Simulation summary

We ran r²SCAN+rVV10 on La2Zn3P4 (space group P-3m1) and found that its volume is 22 Å3/atom.
We ran r2SCAN meta-GGA on Tc5RuSb (space group P21/m) and found that its enthalpy of formation is 0.1 eV/atom.
When Sc4Fe2NiBe (space group R-3m) is calculated with r2SCAN meta-GGA, the max. atomic moment is 2.44 μB, the saturation magnetization is 0.23 T, the absolute DOS spin polarization at E_F is 39 % and the energetic preference for ferromagnetism over the lowest-lying alternative ordering is 25 meV per magnetic atom.
When CrWF6 (space group R32) is calculated with r²SCAN+U, the volume is 13 Å3/atom.